First-principles data

r2SCAN predicts that BiRhK in P4/nmm has a ΔHf of -0.3 eV atom⁻¹.